Relaxed structures from a DFT study of Ga on Si's site at the C core of the basal 90° Shockley partial in SiC (P63mc)

They can include metastable forms and reference structures, such as a clean host or a free molecule. Learned potentials proposed many of the starting structures, and made any amorphous part.

The defect in the dipole's cell (C448GaSi447, charge -1), relaxed in r2SCAN:
896
Lattice="19.5304 -20.1947 -1.4829 17.7455 20.1947 1.5496 0 0 12.3107" pbc="T T T"
C 7.012 -2.965 -0.093
Si 5.316 -2.253 -0.104
C 19.102 -17.97 -0.035
Si 20.904 -17.348 -0.035
C 20.984 -15.451 -0.011
C 15.689 -15.425 -0.015
Si 17.464 -14.803 -0.009
Si 22.779 -14.828 -0.003
C 17.499 -12.909 0.013
C 22.815 -12.919 0.023
Si 15.737 -12.277 0.014
Si 21.043 -12.287 0.021
Si 26.388 -12.31 0.047
C 10.429 -10.417 0.023
C 15.737 -10.398 0.033
C 21.052 -10.39 0.04
Si 13.963 -9.78 0.033
Si 19.273 -9.76 0.041
Si 24.619 -9.745 0.05
C 8.648 -7.954 0.005
Si 10.42 -7.358 0.037
C 31.811 -5.315 0.027
Si 6.936 -4.837 -0.037
Si 28.179 -4.574 0.036
C 33.733 -2.811 -0.008
C 28.168 -2.6 0.001
Si 31.966 -2.149 -0.024
C 26.399 -10.39 0.053
C 13.942 -7.903 0.052
C 19.251 -7.863 0.061
C 24.615 -7.827 0.065
C 29.972 -7.821 0.052
Si 15.696 -7.259 0.061
Si 21.022 -7.23 0.067
Si 26.399 -7.175 0.067
C 10.414 -5.514 0.06
C 15.646 -5.377 0.086
C 20.969 -5.338 0.088
C 26.383 -5.254 0.081
Si 12.138 -4.82 0.084
Si 17.392 -4.728 0.091
Si 22.737 -4.692 0.096
C 12.088 -2.939 0.132
C 17.28 -2.836 0.116
C 22.621 -2.798 0.126
Si 15.482 -2.219 0.125
Si 20.793 -2.187 0.12
Si 26.225 -2.074 0.132
C 20.577 -0.303 0.139
Si 18.77 0.322 0.13
Si 10.321 -2.411 0.157
C 15.259 -0.334 0.153
Si 13.425 0.276 0.198
Si 24.047 0.37 0.196
C 25.842 -0.219 0.301
C 9.898 -0.588 0.457
C 8.341 -0.575 1.155
C 29.619 -0.194 1.303
Si 7.896 -2.377 1.44
C 2.907 -0.319 1.425
Si 4.742 0.283 1.364
Si 31.41 0.386 1.424
C 4.941 2.185 1.432
Si 6.788 2.788 1.434
Si 18.246 -17.334 1.506
C 23.657 -15.468 1.533
C 18.328 -15.441 1.526
Si 14.833 -14.777 1.527
Si 20.112 -14.814 1.531
C 14.857 -12.895 1.549
Si 7.766 -7.347 1.536
C 7.778 -5.496 1.518
C 4.43 -2.888 1.452
C 30.997 -2.757 1.529
Si 2.711 -2.214 1.453
Si 34.668 -2.185 1.524
Si 29.207 -2.05 1.5
C 34.876 -0.291 1.488
Si 36.682 0.332 1.5
C 31.585 2.275 1.497
Si 33.36 2.881 1.51
Si 28.166 3.021 1.525
C 6.816 4.701 1.505
C 28.178 4.868 1.54
Si 29.948 5.451 1.538
Si 10.429 10.441 1.544
C 15.798 12.309 1.53
C 21.099 12.282 1.533
Si 17.584 12.932 1.527
Si 22.873 12.891 1.534
Si 12.241 12.976 1.528
C 17.642 14.823 1.505
C 22.909 14.764 1.51
Si 14.098 15.486 1.502
Si 19.435 15.452 1.5
C 19.551 17.347 1.469
Si 17.81 17.995 1.469
C 20.151 -12.913 1.555
C 25.487 -12.935 1.58
Si 13.092 -12.273 1.551
Si 18.384 -12.284 1.555
Si 23.712 -12.292 1.568
C 13.088 -10.408 1.568
C 18.389 -10.394 1.575
C 23.724 -10.385 1.584
Si 11.313 -9.807 1.565
Si 16.614 -9.765 1.576
Si 21.942 -9.753 1.584
Si 27.291 -9.744 1.595
C 11.303 -7.948 1.576
C 16.589 -7.876 1.596
C 21.928 -7.849 1.602
C 27.296 -7.815 1.602
Si 13.054 -7.298 1.592
Si 18.352 -7.243 1.603
Si 23.707 -7.208 1.607
Si 29.079 -7.168 1.59
C 13.02 -5.427 1.619
C 18.296 -5.356 1.626
C 23.665 -5.309 1.628
C 29.092 -5.233 1.577
Si 9.542 -4.921 1.6
Si 14.752 -4.752 1.629
Si 20.054 -4.713 1.632
Si 30.923 -4.658 1.563
Si 25.445 -4.644 1.631
C 10.51 2.088 1.646
C 21.249 2.229 1.647
C 26.43 2.39 1.638
Si 12.298 2.766 1.647
Si 17.699 2.836 1.64
Si 22.986 2.877 1.646
C 12.238 4.675 1.604
C 17.614 4.726 1.612
C 22.921 4.76 1.611
Si 8.627 5.296 1.561
Si 14.019 5.33 1.604
Si 19.378 5.365 1.608
Si 24.663 5.431 1.596
C 8.637 7.23 1.556
C 13.992 7.24 1.579
C 19.339 7.257 1.583
C 24.642 7.3 1.577
C 29.954 7.319 1.558
Si 12.204 7.867 1.57
Si 17.557 7.879 1.579
Si 22.868 7.894 1.579
Si 28.179 7.921 1.562
C 12.206 9.782 1.551
C 17.549 9.77 1.557
C 22.856 9.765 1.562
Si 15.775 10.407 1.551
Si 21.089 10.397 1.556
Si 26.397 10.38 1.565
C 9.561 -3.101 1.665
C 14.654 -2.861 1.662
C 19.936 -2.821 1.656
C 25.351 -2.744 1.669
Si 12.867 -2.259 1.68
Si 18.126 -2.201 1.656
Si 23.487 -2.156 1.669
C 17.922 -0.316 1.67
C 23.219 -0.278 1.721
Si 16.106 0.308 1.682
Si 21.418 0.338 1.682
C 15.938 2.202 1.65
C 12.584 -0.377 1.764
Si 10.697 0.181 1.888
Si 26.623 0.545 1.883
Si 7.515 0.2 2.722
Si 28.831 0.549 2.806
C 5.621 -0.362 2.874
C 19.102 -17.97 3.043
Si 20.903 -17.346 3.043
Si 6.936 -4.85 3.043
C 7.013 -2.983 2.992
Si 5.336 -2.252 2.97
C 32.234 -0.262 2.977
Si 2.064 0.32 2.963
Si 34.034 0.349 3.021
C 7.687 2.11 2.967
C 2.239 2.214 2.983
C 34.204 2.239 3.047
C 29.008 2.395 3.042
Si 4.061 2.824 2.974
Si 30.767 2.943 3.044
Si 5.93 5.342 3.037
C 14.974 14.841 3.045
C 20.286 14.803 3.044
Si 22.069 15.421 3.042
Si 16.778 15.466 3.04
C 16.892 17.363 3.014
C 20.983 -15.45 3.068
C 15.689 -15.425 3.062
Si 17.463 -14.802 3.068
Si 22.778 -14.828 3.074
C 17.499 -12.908 3.09
C 22.814 -12.92 3.101
Si 15.737 -12.277 3.091
Si 21.043 -12.287 3.099
Si 26.389 -12.311 3.125
C 10.429 -10.417 3.101
C 15.736 -10.398 3.11
C 21.052 -10.39 3.118
C 26.399 -10.391 3.131
Si 13.963 -9.78 3.11
Si 19.273 -9.76 3.119
Si 24.619 -9.746 3.127
C 8.648 -7.953 3.082
C 13.942 -7.902 3.129
C 19.251 -7.864 3.138
C 24.616 -7.828 3.143
C 29.972 -7.822 3.13
Si 10.42 -7.358 3.115
Si 15.696 -7.259 3.138
Si 21.022 -7.23 3.144
Si 26.399 -7.175 3.144
C 10.414 -5.513 3.139
C 31.811 -5.315 3.105
Si 28.179 -4.574 3.114
C 33.733 -2.811 3.069
C 28.168 -2.6 3.079
Si 31.966 -2.149 3.054
Si 9.541 2.691 3.135
C 9.529 4.631 3.118
C 14.936 4.71 3.149
C 25.545 4.831 3.136
C 30.812 4.816 3.072
Si 11.319 5.296 3.133
Si 16.708 5.353 3.145
Si 22.03 5.382 3.145
Si 27.3 5.466 3.09
C 11.311 7.224 3.111
C 16.671 7.252 3.121
C 21.995 7.267 3.122
C 27.294 7.326 3.099
Si 9.53 7.869 3.095
Si 14.884 7.872 3.115
Si 20.219 7.883 3.119
Si 25.519 7.913 3.112
C 9.537 9.794 3.084
C 14.881 9.773 3.094
C 20.207 9.766 3.098
C 25.511 9.771 3.105
Si 13.104 10.418 3.087
Si 18.437 10.403 3.092
Si 23.737 10.386 3.098
C 13.126 12.331 3.07
C 18.456 12.298 3.07
C 23.739 12.257 3.079
Si 14.919 12.945 3.065
Si 20.234 12.918 3.068
C 15.646 -5.376 3.163
C 20.969 -5.338 3.166
C 26.383 -5.254 3.159
Si 12.138 -4.819 3.161
Si 17.392 -4.728 3.168
Si 22.737 -4.692 3.173
C 12.086 -2.936 3.209
C 17.28 -2.836 3.193
C 22.621 -2.798 3.203
Si 10.318 -2.408 3.228
Si 15.482 -2.219 3.202
Si 20.793 -2.187 3.198
Si 26.225 -2.074 3.21
C 15.26 -0.334 3.231
C 20.578 -0.303 3.217
Si 18.77 0.322 3.207
C 13.247 2.171 3.199
C 18.606 2.215 3.184
C 23.866 2.26 3.191
Si 15.017 2.817 3.184
Si 20.356 2.851 3.18
Si 25.569 2.971 3.175
C 20.275 4.737 3.151
Si 13.428 0.278 3.274
Si 24.047 0.37 3.274
C 25.842 -0.219 3.379
C 9.904 -0.576 3.531
C 8.311 -0.552 4.18
C 29.618 -0.194 4.38
Si 4.766 0.29 4.438
C 4.437 -2.877 4.525
Si 7.891 -2.386 4.516
Si 2.715 -2.214 4.527
C 2.929 -0.319 4.49
Si 31.409 0.387 4.502
C 4.939 2.184 4.508
Si 6.782 2.766 4.511
C 19.549 17.347 4.549
Si 17.809 17.996 4.548
C 17.996 19.891 4.525
Si 18.245 -17.333 4.583
C 23.657 -15.47 4.609
C 18.327 -15.441 4.604
Si 14.833 -14.777 4.605
Si 20.111 -14.813 4.609
C 14.857 -12.895 4.627
C 20.151 -12.912 4.633
Si 13.092 -12.272 4.628
Si 18.384 -12.284 4.633
Si 23.713 -12.295 4.645
C 13.088 -10.408 4.645
Si 11.313 -9.807 4.643
Si 7.767 -7.349 4.615
C 7.78 -5.497 4.598
Si 30.923 -4.658 4.641
C 30.996 -2.757 4.607
Si 34.668 -2.185 4.602
Si 29.207 -2.05 4.577
C 34.875 -0.291 4.567
Si 36.68 0.333 4.579
C 31.585 2.275 4.575
Si 33.36 2.882 4.588
Si 28.166 3.021 4.603
C 6.82 4.681 4.572
C 28.178 4.868 4.618
Si 8.626 5.287 4.638
Si 29.948 5.451 4.616
C 8.636 7.224 4.633
C 29.954 7.319 4.636
Si 12.203 7.864 4.648
Si 28.179 7.921 4.64
C 12.206 9.78 4.629
C 17.55 9.77 4.635
C 22.856 9.765 4.64
Si 10.429 10.441 4.622
Si 15.775 10.407 4.629
Si 21.088 10.397 4.634
Si 26.397 10.381 4.643
C 15.799 12.31 4.608
C 21.099 12.282 4.611
Si 17.584 12.932 4.605
Si 22.872 12.887 4.612
Si 12.241 12.976 4.606
C 17.642 14.823 4.583
C 22.908 14.759 4.589
Si 14.098 15.486 4.58
Si 19.435 15.452 4.578
C 25.488 -12.942 4.655
C 18.389 -10.394 4.653
C 23.725 -10.387 4.662
Si 16.614 -9.765 4.654
Si 21.943 -9.754 4.661
Si 27.291 -9.744 4.672
C 11.303 -7.948 4.654
C 16.589 -7.876 4.673
C 21.928 -7.849 4.68
C 27.296 -7.815 4.679
Si 13.054 -7.298 4.669
Si 18.352 -7.243 4.68
Si 23.707 -7.208 4.685
Si 29.079 -7.168 4.667
C 13.021 -5.426 4.696
C 18.296 -5.356 4.703
C 23.665 -5.309 4.706
C 29.091 -5.233 4.654
Si 9.542 -4.917 4.678
Si 14.752 -4.753 4.706
Si 20.054 -4.713 4.709
Si 25.445 -4.644 4.709
C 9.559 -3.089 4.741
C 14.654 -2.861 4.738
C 19.936 -2.821 4.733
C 25.351 -2.744 4.746
Si 18.127 -2.202 4.733
Si 23.487 -2.156 4.747
C 17.923 -0.317 4.748
C 10.511 2.085 4.725
C 15.939 2.202 4.728
C 21.249 2.229 4.724
C 26.43 2.39 4.716
Si 12.301 2.767 4.725
Si 17.7 2.837 4.718
Si 22.986 2.877 4.723
C 12.237 4.673 4.682
C 17.615 4.726 4.69
C 22.921 4.76 4.688
Si 14.019 5.33 4.681
Si 19.378 5.365 4.685
Si 24.663 5.431 4.674
C 13.991 7.24 4.657
C 19.339 7.257 4.661
C 24.642 7.3 4.655
Si 17.558 7.879 4.657
Si 22.868 7.894 4.657
Si 12.868 -2.26 4.757
C 12.584 -0.378 4.84
C 23.219 -0.278 4.799
Si 16.108 0.308 4.76
Si 21.418 0.338 4.76
Si 10.707 0.183 4.967
Si 26.623 0.545 4.961
Si 7.495 0.208 5.815
Si 28.831 0.548 5.884
C 5.619 -0.359 5.955
Si 2.076 0.32 6.037
C 7.684 2.11 6.045
C 19.102 -17.969 6.119
Si 20.904 -17.346 6.12
C 20.983 -15.45 6.144
C 15.689 -15.425 6.14
Si 17.464 -14.802 6.146
Si 6.936 -4.849 6.122
C 7.014 -2.979 6.071
C 33.732 -2.811 6.147
Si 5.336 -2.253 6.052
Si 31.966 -2.149 6.132
C 32.233 -0.262 6.054
Si 34.032 0.349 6.099
C 2.241 2.213 6.06
C 34.204 2.24 6.125
C 29.008 2.395 6.12
Si 4.06 2.823 6.055
Si 30.767 2.943 6.122
C 30.812 4.816 6.149
Si 5.932 5.332 6.112
C 13.125 12.33 6.147
C 18.457 12.299 6.147
Si 14.919 12.945 6.143
Si 20.235 12.919 6.146
C 14.974 14.841 6.122
C 20.289 14.806 6.122
Si 22.072 15.424 6.118
Si 16.778 15.465 6.118
C 16.891 17.362 6.092
Si 22.778 -14.829 6.153
C 17.499 -12.908 6.168
C 22.814 -12.92 6.178
Si 15.737 -12.277 6.169
Si 21.043 -12.287 6.176
Si 26.389 -12.311 6.2
C 10.429 -10.418 6.179
C 15.736 -10.398 6.188
C 21.052 -10.39 6.196
C 26.399 -10.392 6.207
Si 13.963 -9.78 6.188
Si 19.273 -9.76 6.196
Si 24.619 -9.746 6.205
C 8.649 -7.954 6.16
C 13.943 -7.903 6.206
C 19.251 -7.864 6.216
C 24.616 -7.828 6.22
C 29.972 -7.822 6.207
Si 10.42 -7.356 6.192
Si 15.697 -7.259 6.215
Si 21.022 -7.23 6.222
Si 26.399 -7.175 6.222
C 10.413 -5.51 6.216
C 15.647 -5.377 6.24
C 20.969 -5.338 6.244
C 26.383 -5.254 6.236
C 31.811 -5.315 6.182
Si 12.139 -4.82 6.239
Si 17.393 -4.728 6.246
Si 28.179 -4.574 6.192
C 28.168 -2.6 6.156
Si 9.544 2.688 6.217
C 9.528 4.628 6.196
C 14.936 4.71 6.227
C 20.275 4.737 6.229
C 25.545 4.831 6.214
Si 11.319 5.295 6.211
Si 16.708 5.352 6.223
Si 22.03 5.382 6.223
Si 27.3 5.466 6.168
C 11.31 7.222 6.188
C 16.671 7.251 6.199
C 21.995 7.267 6.199
C 27.295 7.325 6.177
Si 9.53 7.866 6.173
Si 14.883 7.872 6.193
Si 20.219 7.883 6.197
Si 25.519 7.913 6.19
C 9.537 9.792 6.161
C 14.881 9.773 6.171
C 20.207 9.766 6.176
C 25.511 9.771 6.183
Si 13.104 10.417 6.165
Si 18.438 10.404 6.17
Si 23.738 10.386 6.176
C 23.739 12.257 6.157
Si 22.737 -4.692 6.251
C 12.087 -2.937 6.286
C 17.281 -2.836 6.27
C 22.621 -2.798 6.281
Si 10.322 -2.407 6.308
Si 15.484 -2.22 6.279
Si 20.793 -2.187 6.275
Si 26.225 -2.074 6.288
C 15.261 -0.335 6.307
C 20.577 -0.303 6.295
Si 18.77 0.322 6.285
C 13.247 2.17 6.277
C 18.606 2.215 6.262
C 23.867 2.26 6.269
Si 15.018 2.816 6.262
Si 20.356 2.851 6.258
Si 25.569 2.971 6.253
Si 13.431 0.276 6.352
Si 24.047 0.37 6.351
C 25.841 -0.219 6.457
C 9.908 -0.573 6.595
C 8.32 -0.554 7.235
C 29.618 -0.194 7.458
Si 4.765 0.29 7.528
C 4.436 -2.877 7.602
Si 7.893 -2.384 7.6
Si 2.714 -2.214 7.606
C 2.93 -0.319 7.567
C 34.875 -0.291 7.641
Si 31.409 0.387 7.58
C 4.939 2.184 7.587
Si 6.781 2.768 7.597
C 6.819 4.682 7.649
C 19.552 17.348 7.624
Si 17.81 17.995 7.624
C 18.004 19.891 7.598
Si 18.246 -17.334 7.661
C 23.657 -15.469 7.687
C 18.328 -15.441 7.682
Si 14.833 -14.777 7.683
Si 20.112 -14.814 7.687
C 14.857 -12.895 7.704
C 20.151 -12.913 7.71
C 25.486 -12.935 7.73
Si 13.092 -12.272 7.706
Si 18.384 -12.284 7.711
Si 23.712 -12.293 7.722
C 13.088 -10.407 7.723
C 18.389 -10.394 7.731
C 23.724 -10.385 7.739
Si 11.313 -9.807 7.72
Si 16.614 -9.765 7.731
Si 21.942 -9.754 7.739
Si 27.291 -9.744 7.75
C 11.303 -7.948 7.731
Si 7.767 -7.35 7.692
Si 13.054 -7.3 7.746
Si 29.079 -7.169 7.745
C 7.78 -5.498 7.675
C 29.091 -5.233 7.732
Si 30.923 -4.658 7.718
C 30.996 -2.758 7.684
Si 34.668 -2.185 7.678
Si 29.207 -2.05 7.655
Si 36.68 0.333 7.652
C 31.585 2.275 7.653
Si 33.36 2.882 7.666
Si 28.166 3.021 7.68
C 28.178 4.868 7.696
Si 8.626 5.286 7.718
Si 29.948 5.451 7.694
C 8.636 7.223 7.711
C 13.991 7.239 7.734
C 19.339 7.257 7.739
C 24.642 7.3 7.733
C 29.954 7.319 7.714
Si 12.203 7.864 7.725
Si 17.557 7.879 7.734
Si 22.868 7.894 7.735
Si 28.18 7.921 7.718
C 12.206 9.78 7.706
C 17.55 9.77 7.712
C 22.856 9.765 7.718
Si 10.429 10.44 7.699
Si 15.775 10.407 7.706
Si 21.088 10.397 7.711
Si 26.397 10.38 7.721
C 15.799 12.31 7.685
C 21.099 12.282 7.689
Si 17.584 12.932 7.682
Si 22.872 12.888 7.69
Si 12.241 12.976 7.683
C 17.643 14.824 7.66
C 22.909 14.762 7.666
Si 14.098 15.486 7.658
Si 19.435 15.452 7.655
C 16.589 -7.876 7.751
C 21.928 -7.849 7.758
C 27.296 -7.815 7.757
Si 18.352 -7.243 7.758
Si 23.707 -7.208 7.763
C 13.022 -5.429 7.772
C 18.296 -5.356 7.781
C 23.665 -5.309 7.783
Si 9.542 -4.916 7.756
Si 14.753 -4.754 7.783
Si 20.054 -4.713 7.787
Si 25.445 -4.644 7.787
C 9.561 -3.088 7.82
C 14.658 -2.862 7.815
C 19.935 -2.821 7.811
C 25.351 -2.744 7.824
Si 12.873 -2.264 7.834
Si 18.126 -2.202 7.811
Si 23.486 -2.156 7.824
C 17.922 -0.317 7.825
Si 16.106 0.307 7.838
Si 21.418 0.338 7.838
C 10.511 2.081 7.803
C 15.938 2.201 7.806
C 21.249 2.229 7.802
C 26.43 2.39 7.794
Si 12.3 2.765 7.803
Si 17.699 2.836 7.796
Si 22.986 2.877 7.801
C 12.237 4.672 7.76
C 17.614 4.725 7.767
C 22.921 4.76 7.766
Si 14.018 5.33 7.759
Si 19.378 5.364 7.763
Si 24.663 5.431 7.751
C 12.589 -0.382 7.914
C 23.219 -0.278 7.877
Si 10.716 0.173 8.041
Si 26.623 0.545 8.039
Si 7.505 0.206 8.898
C 5.622 -0.363 9.042
Si 28.831 0.549 8.962
C 7.008 -2.99 9.144
Si 5.335 -2.257 9.134
C 32.234 -0.262 9.132
Si 2.064 0.32 9.111
C 7.685 2.112 9.124
C 2.24 2.213 9.136
Si 4.062 2.823 9.138
C 19.102 -17.97 9.197
Si 20.905 -17.348 9.199
C 20.984 -15.451 9.222
C 15.689 -15.425 9.218
Si 17.464 -14.803 9.224
Si 22.779 -14.828 9.23
C 17.499 -12.909 9.246
Si 15.737 -12.277 9.247
C 8.648 -7.954 9.238
Si 6.933 -4.853 9.199
C 33.733 -2.811 9.224
C 28.168 -2.6 9.234
Si 31.966 -2.149 9.209
Si 34.034 0.349 9.176
C 34.204 2.239 9.202
C 29.008 2.395 9.197
Si 30.767 2.943 9.199
C 30.812 4.816 9.227
Si 5.93 5.341 9.188
Si 27.3 5.466 9.246
C 9.537 9.793 9.238
C 14.881 9.773 9.248
Si 13.104 10.418 9.242
Si 18.437 10.403 9.247
C 13.126 12.33 9.225
C 18.457 12.298 9.225
C 23.739 12.256 9.234
Si 14.919 12.945 9.221
Si 20.234 12.919 9.223
C 14.974 14.841 9.2
C 20.288 14.806 9.199
Si 22.071 15.423 9.196
Si 16.778 15.465 9.195
C 16.891 17.362 9.168
C 22.815 -12.919 9.255
Si 21.043 -12.287 9.254
Si 26.388 -12.311 9.278
C 10.429 -10.418 9.256
C 15.737 -10.398 9.266
C 21.052 -10.39 9.273
C 26.399 -10.391 9.285
Si 13.963 -9.78 9.266
Si 19.273 -9.76 9.274
Si 24.619 -9.746 9.283
C 13.942 -7.903 9.284
C 19.251 -7.863 9.294
C 24.615 -7.827 9.298
C 29.972 -7.821 9.285
Si 10.42 -7.357 9.269
Si 15.696 -7.259 9.293
Si 21.022 -7.23 9.3
Si 26.399 -7.175 9.3
C 10.415 -5.511 9.292
C 15.646 -5.377 9.318
C 20.969 -5.338 9.321
C 26.383 -5.254 9.314
C 31.811 -5.315 9.26
Si 12.143 -4.824 9.316
Si 17.392 -4.728 9.324
Si 22.737 -4.692 9.329
Si 28.179 -4.574 9.269
C 17.28 -2.836 9.348
C 18.605 2.215 9.339
C 23.867 2.26 9.346
Si 9.541 2.687 9.296
Si 15.015 2.815 9.34
Si 20.356 2.851 9.336
Si 25.569 2.97 9.331
C 9.527 4.629 9.274
C 14.935 4.709 9.304
C 20.275 4.737 9.307
C 25.545 4.831 9.291
Si 11.318 5.295 9.29
Si 16.707 5.352 9.301
Si 22.03 5.381 9.301
C 11.31 7.223 9.266
C 16.671 7.251 9.276
C 21.995 7.267 9.277
C 27.295 7.325 9.255
Si 9.53 7.868 9.25
Si 14.883 7.872 9.27
Si 20.219 7.883 9.274
Si 25.519 7.913 9.268
C 20.207 9.766 9.253
C 25.511 9.771 9.261
Si 23.738 10.386 9.253
C 12.099 -2.946 9.362
C 22.621 -2.798 9.359
Si 10.339 -2.415 9.385
Si 15.482 -2.22 9.358
Si 20.793 -2.187 9.353
Si 26.225 -2.074 9.365
C 15.258 -0.335 9.386
C 20.577 -0.303 9.372
Si 13.425 0.274 9.433
Si 18.77 0.322 9.363
Si 24.047 0.37 9.429
C 13.244 2.169 9.355
C 25.841 -0.219 9.535
C 9.938 -0.59 9.653
C 8.387 -0.606 10.225
C 29.619 -0.194 10.536
C 2.907 -0.319 10.633
Si 4.745 0.283 10.612
Si 18.246 -17.334 10.739
C 4.428 -2.888 10.675
Si 7.907 -2.373 10.657
Si 2.711 -2.214 10.68
Si 29.207 -2.05 10.733
C 34.876 -0.291 10.72
Si 36.682 0.332 10.732
Si 31.41 0.386 10.657
C 4.942 2.184 10.668
C 31.585 2.275 10.73
Si 6.791 2.781 10.687
Si 33.36 2.881 10.744
C 6.815 4.699 10.719
C 17.642 14.823 10.738
C 22.907 14.756 10.742
Si 14.098 15.486 10.735
Si 19.434 15.452 10.733
C 19.548 17.347 10.699
Si 17.808 17.996 10.7
C 17.996 19.891 10.671
C 23.658 -15.469 10.765
C 18.328 -15.442 10.759
Si 14.833 -14.777 10.76
Si 20.112 -14.814 10.765
C 14.857 -12.895 10.782
C 20.152 -12.913 10.788
C 25.488 -12.936 10.811
Si 13.092 -12.272 10.784
Si 18.384 -12.284 10.789
Si 23.713 -12.293 10.8
C 13.088 -10.408 10.8
C 18.389 -10.394 10.808
C 23.724 -10.385 10.817
Si 11.313 -9.808 10.798
Si 16.614 -9.765 10.809
Si 21.942 -9.754 10.817
Si 27.291 -9.744 10.828
C 11.303 -7.948 10.809
C 16.589 -7.876 10.829
C 21.928 -7.849 10.835
C 27.296 -7.814 10.835
Si 7.767 -7.348 10.771
Si 13.054 -7.3 10.825
Si 18.352 -7.243 10.836
Si 23.707 -7.208 10.84
Si 29.079 -7.168 10.823
C 7.78 -5.496 10.753
C 29.092 -5.233 10.81
Si 9.544 -4.917 10.833
Si 30.923 -4.658 10.796
C 30.997 -2.757 10.762
Si 34.668 -2.185 10.757
Si 28.166 3.021 10.758
C 12.236 4.673 10.838
C 17.614 4.725 10.845
C 22.921 4.76 10.844
C 28.178 4.868 10.774
Si 8.625 5.293 10.795
Si 14.018 5.329 10.836
Si 19.378 5.365 10.841
Si 24.663 5.431 10.829
Si 29.948 5.451 10.771
C 8.637 7.229 10.788
C 13.992 7.24 10.812
C 19.339 7.257 10.816
C 24.642 7.3 10.81
C 29.954 7.319 10.791
Si 12.204 7.867 10.802
Si 17.557 7.879 10.812
Si 22.868 7.894 10.812
Si 28.179 7.921 10.795
C 12.206 9.782 10.783
C 17.549 9.77 10.79
C 22.856 9.765 10.795
Si 10.429 10.441 10.777
Si 15.775 10.407 10.784
Si 21.088 10.396 10.789
Si 26.397 10.38 10.799
C 15.798 12.309 10.763
C 21.098 12.281 10.766
Si 17.584 12.931 10.76
Si 22.871 12.886 10.767
Si 12.241 12.976 10.761
C 13.022 -5.429 10.853
C 18.296 -5.356 10.859
C 23.665 -5.308 10.861
Si 14.752 -4.753 10.862
Si 20.054 -4.713 10.865
Si 25.445 -4.644 10.864
C 9.569 -3.094 10.895
C 14.656 -2.862 10.895
C 19.935 -2.821 10.889
C 25.351 -2.744 10.902
Si 12.869 -2.261 10.914
Si 18.126 -2.202 10.889
Si 23.486 -2.156 10.902
C 17.922 -0.317 10.903
Si 16.106 0.307 10.916
Si 21.418 0.338 10.916
C 10.503 2.085 10.883
C 15.938 2.201 10.883
C 21.249 2.229 10.88
C 26.43 2.39 10.871
Si 12.294 2.764 10.881
Si 17.699 2.836 10.874
Si 22.986 2.877 10.879
C 12.581 -0.38 10.998
C 23.219 -0.278 10.954
Si 10.685 0.177 11.121
Si 26.623 0.545 11.116
Ga 7.461 0.231 11.947
Si 28.831 0.548 12.039
C 5.496 -0.397 12.125
C 32.234 -0.262 12.21
Si 2.071 0.316 12.193
C 2.241 2.211 12.215
C 7.702 2.23 12.214
Si 4.063 2.822 12.212
C 16.892 17.363 12.246
Si 34.035 0.349 12.254
C 34.204 2.239 12.28
C 29.008 2.395 12.275
Si 30.767 2.943 12.277
C 30.812 4.816 12.305
Si 5.933 5.339 12.268
Si 27.3 5.466 12.324
C 11.314 7.23 12.344
C 27.295 7.326 12.332
Si 9.531 7.869 12.328
Si 14.883 7.872 12.348
Si 25.519 7.913 12.345
C 9.537 9.794 12.316
C 14.881 9.773 12.326
C 20.206 9.766 12.331
C 25.511 9.771 12.338
Si 13.104 10.418 12.32
Si 18.437 10.403 12.325
Si 23.738 10.386 12.332
C 13.125 12.331 12.303
C 18.456 12.298 12.303
C 23.739 12.257 12.312
Si 14.919 12.945 12.298
Si 20.233 12.918 12.301
C 14.974 14.841 12.278
C 20.286 14.803 12.277
Si 22.068 15.42 12.271
Si 16.778 15.466 12.273
C 13.245 2.17 12.432
C 18.605 2.215 12.417
C 23.867 2.26 12.424
Si 9.532 2.715 12.371
Si 15.015 2.816 12.417
Si 20.356 2.851 12.413
Si 25.569 2.97 12.408
C 9.54 4.652 12.353
C 14.935 4.71 12.382
C 20.275 4.737 12.384
C 25.545 4.831 12.369
Si 11.322 5.306 12.367
Si 16.707 5.352 12.378
Si 22.03 5.382 12.378
C 16.671 7.251 12.354
C 21.995 7.267 12.355
Si 20.219 7.883 12.352
C 17.999 19.891 13.753
